Simulation summary

## La4Te3 (space group I-43d), (211) surface
r2SCAN+rVV10 results
γ_surf: 1.0 J/m²

## monoclinic (NH₄)₂Mo₇S₁₄·2NH₃ (space group Pm), (010) slab
r2SCAN+rVV10 results
γ_surf: 0.3 J/m²

## orthorhombic Pd₆SiAs (space group Pmc2₁), (111) slab
r²SCAN results
γ_surf: 1.4 J/m²

## tetragonal Au₂ZnGeO₄ (space group I4̄2d), (105) slab
r²SCAN results
γ_surf: 1.0 J/m²

## orthorhombic Al₂Fe₂Mn (space group Cmmm), (511) slab
r²SCAN results
γ_surf: 1.7 J/m²

## monoclinic barium disilicate (space group P2₁/c), (102̄) slab
r²SCAN results
γ_surf: 0.9 J/m²

## Ba2La2GeS3 (space group Pmma), (001) surface
r2SCAN+rVV10 results
γ_surf: 0.4 J/m²

## tetragonal Mg₃Cs₄F₁₀ (space group I4/mmm), (001) slab
r2SCAN+rVV10 results
γ_surf: 0.2 J/m²

## Ba2Pt2CdZn (space group P-4m2), (001) surface
r²SCAN results
γ_surf: 0.3 J/m²

## monoclinic Al₂Zn₄AgLiO₈ (space group P2₁/c), (001) slab
r²SCAN results
γ_surf: 0.9 J/m²

## trigonal VAl₃₅N₃₆ (space group P3m1), (101̄0) slab
r²SCAN results
remark: may be polar
γ_surf: 2.4 J/m²

## tetragonal Al₂BeGe₂O₈ (space group I4₁/acd), (110) slab
r²SCAN results
γ_surf: 1.5 J/m²

## Li53N18H (space group P3m1), (0001) surface
r²SCAN results
remark: may be polar
γ_surf: 0.8 J/m²

## hexagonal BeZnMgTe₃ (space group P6₁), (112̄0) slab
r2SCAN+rVV10 results
γ_surf: 0.4 J/m²

## tetragonal Au₂CaO₂ (space group I4₁/amd), (100) slab
r2SCAN+rVV10 results
γ_surf: 0.8 J/m²

## monoclinic HfGe₁₁S₂₄ (space group P2), (102) slab
r2SCAN+rVV10 results
γ_surf: 0.6 J/m²

## triclinic Al₂Hg₃Mg₂Li₂S₉ (space group P1), (1̄11) slab
r2SCAN+rVV10 results
γ_surf: 0.6 J/m²

## tetragonal Zn₁₂Y (space group I4/mmm), (112) slab
r²SCAN results
γ_surf: 1.2 J/m²

## tetragonal YBaHO₂ (space group P4/mmm), (102) slab
r²SCAN results
γ_surf: 0.7 J/m²

## tetragonal ordered InAs₀.₅P₀.₅ (space group I4̄2d), (102) slab
r2SCAN+rVV10 results
γ_surf: 0.8 J/m²

## orthorhombic MoCa₂O₄ (space group Pbca), (001) slab
r²SCAN results
γ_surf: 1.0 J/m²

## hexagonal PbTi₂B₂ (space group P6̄m2), (101̄3) slab
PBEsol results
γ_surf: 2.0 J/m²

## tetragonal Pd₈Ge (space group I4/mmm), (411) slab
r²SCAN results
γ_surf: 1.5 J/m²

## cubic Pd₆Ni₁₀B (space group Im3̄m), (111) slab
r²SCAN results
γ_surf: 1.7 J/m²